Computed values

crystal & space group & theory & result & experiment \\
\hline
rhombohedral KNaSb$_{2}$O$_{6}$ & R3 & GGA-PBEsol & modulus of rigidity (Hill average) 32.28 GPa; E$_{Hill}$ 81.80 GPa; maximum phonon frequency at Γ (simulation cell) 650.8 cm-1; E$_{mix}$ (ref. NaSbO$_{3}$ and KSbO$_{3}$, both R$\bar{3}$) 15.2 meV per atom; isotropic Poisson ratio (VRH) 0.267; longitudinal sound speed in the polycrystalline material 4.710 km/s & - \\
monoclinic CoCu & C2/m & EAM (force field) & modulus of rigidity (Hill average) 60.71 GPa; E$_{Hill}$ 159.1 GPa; isotropic Poisson ratio (VRH) 0.311; longitudinal sound speed in the polycrystalline material 4.995 km/s; transverse sound velocity v$_{t}$ of the polycrystalline aggregate 2.618 km/s; θ$_{D}$ from elastic constants 386.5 K & - \\
monoclinic Zr$_{4}$PtPd$_{3}$Si$_{3}$Ge & Pm & PET-OMat-S (machine-learned potential) & modulus of rigidity (Hill average) 80.95 GPa; E$_{Hill}$ 207.6 GPa; maximum phonon frequency at Γ (simulation cell) 346.6 cm-1; E$_{mix}$ (ref. Zr$_{4}$PtPd$_{3}$Si$_{4}$ and Zr$_{4}$PtPd$_{3}$Ge$_{4}$, both Pm) 3.740 meV per atom & - \\
orthorhombic Hf$_{4}$ZrCN$_{4}$ & Imm2 & PET-MAD-S 1.6 (machine-learned potential) & modulus of rigidity (Hill average) 144.0 GPa; E$_{Hill}$ 353.9 GPa; maximum phonon frequency at Γ (simulation cell) 583.1 cm-1; E$_{mix}$ (ref. Hf$_{4}$ZrN$_{5}$ and Hf$_{4}$ZrC$_{5}$, both Immm) -34.41 meV per atom; isotropic Poisson ratio (VRH) 0.229; longitudinal sound speed in the polycrystalline material 5.805 km/s & - \\
Zn6SeSTe4 & C2 & PET-MAD-S 1.6 (machine-learned potential) & modulus of rigidity (Hill average) 25.51 GPa; E$_{Hill}$ 65.81 GPa; maximum phonon frequency at Γ (simulation cell) 271.8 cm-1; E$_{mix}$ (ref. Zn$_{3}$SeTe$_{2}$ and Zn$_{3}$STe$_{2}$, both C222) 0.285 meV per atom & - \\
rhombohedral InScGaAlO$_{6}$ & R3 & MACE-MPA-0 (machine-learned potential) & modulus of rigidity (Hill average) 83.11 GPa; E$_{Hill}$ 216.5 GPa; elastic stiffness c11 314.5 GPa; elastic stiffness c12 142.7 GPa; elastic stiffness c13 111.0 GPa; elastic stiffness c33 293.1 GPa & - \\
CdO & Fm-3m & MACE-MPA-0 (machine-learned potential) & modulus of rigidity (Hill average) 42.13 GPa; E$_{Hill}$ 113.4 GPa; elastic stiffness c11 179.0 GPa; elastic stiffness c12 94.87 GPa; elastic stiffness c44 42.18 GPa; isotropic Poisson ratio (VRH) 0.346 & - \\
orthorhombic Ca$_{2}$MgPtPd & Imm2 & SevenNet-l3i5 (machine-learned potential) & modulus of rigidity (Hill average) 23.33 GPa; E$_{Hill}$ 62.55 GPa & - \\
orthorhombic Ti$_{3}$Ni$_{3}$CdSi$_{2}$ & Amm2 & MACE-MPA-0 (machine-learned potential) & modulus of rigidity (Hill average) 35.67 GPa; E$_{Hill}$ 98.23 GPa; maximum phonon frequency at Γ (simulation cell) 315.1 cm-1 & - \\
orthorhombic TiTaSi$_{2}$ & Immm & MACE-MPA-0 (machine-learned potential) & modulus of rigidity (Hill average) 65.34 GPa; E$_{Hill}$ 173.1 GPa; isotropic Poisson ratio (VRH) 0.325; longitudinal sound speed in the polycrystalline material 5.668 km/s; transverse sound velocity v$_{t}$ of the polycrystalline aggregate 2.888 km/s; θ$_{D}$ from elastic constants 389.8 K & - \\
orthorhombic ordered Sc$_{0.5}$In$_{0.5}$N & Pmmn & PET-MAD-S 1.6 (machine-learned potential) & modulus of rigidity (Hill average) 117.2 GPa; E$_{Hill}$ 292.2 GPa; isotropic Poisson ratio (VRH) 0.247; longitudinal sound speed in the polycrystalline material 7.304 km/s; transverse sound velocity v$_{t}$ of the polycrystalline aggregate 4.235 km/s; θ$_{D}$ from elastic constants 612.4 K & - \\
Na2BaCdSb2 & Pmc21 & SevenNet-l3i5 (machine-learned potential) & modulus of rigidity (Hill average) 7.20 GPa; E$_{Hill}$ 19.57 GPa; maximum phonon frequency at Γ (simulation cell) 163.6 cm-1; isotropic Poisson ratio (VRH) 0.359; longitudinal sound speed in the polycrystalline material 2.651 km/s; transverse sound velocity v$_{t}$ of the polycrystalline aggregate 1.242 km/s & - \\
monoclinic ordered Si$_{1.5}$Ge$_{1.5}$N$_{4}$ & Cc & GGA-PBEsol & modulus of rigidity (Hill average) 108.4 GPa; E$_{Hill}$ 275.3 GPa & - \\
Al & - & EAM (force field) & modulus of rigidity (Hill average) 25.65 GPa; E$_{Hill}$ 69.06 GPa; elastic stiffness c11 104.6 GPa; elastic stiffness c12 59.97 GPa; elastic stiffness c44 28.15 GPa; isotropic Poisson ratio (VRH) 0.346 & shear modulus = 25 GPa (approximate), Young's modulus = 70 GPa (bulk), C11 = 107 GPa (single crystal, 300 K), C12 = 60.7 GPa (300 K), C44 = 28 GPa (fcc), Poisson's ratio = 0.35 (refined aluminium) \\
monoclinic W$_{2}$HfSnS$_{8}$ & C2/m & PET-OMAD-S (machine-learned potential) & modulus of rigidity (Hill average) 25.66 GPa; E$_{Hill}$ 62.96 GPa; maximum phonon frequency at Γ (simulation cell) 355.7 cm-1 & - \\
trigonal AlInI$_{6}$O$_{18}$ & P3 & SevenNet-0+D3(BJ) (machine-learned potential) & modulus of rigidity (Hill average) 15.51 GPa; E$_{Hill}$ 39.87 GPa; maximum phonon frequency at Γ (simulation cell) 780.0 cm-1; E$_{mix}$ (ref. AlI$_{3}$O$_{9}$ and InI$_{3}$O$_{9}$, both P63) 0.921 meV per atom; isotropic Poisson ratio (VRH) 0.285; longitudinal sound speed in the polycrystalline material 3.194 km/s & - \\